Calculated properties

| Crystal | Case | Functional | Result |
|---|---|---|---|
| gaseous GaCl3(C2H4) | name: trichloro(ethylene)gallium | ωB97M-V//ωB97X-D3(BJ) | proportion of Cl 3p character in the vertically ionised molecular orbital 53 %; proportion of C 2p character in the vertically ionised molecular orbital 43 %; rms radius of the hole orbital for vertical ionization 2.4 angstrom |
| gaseous AuCl3 | name: gold trichloride | ωB97M-V//ωB97X-D3(BJ) | proportion of Cl 3p character in the vertically ionised molecular orbital 87 %; proportion of Au 5d character in the vertically ionised molecular orbital 13 %; rms radius of the hole orbital for vertical ionization 2.3 angstrom |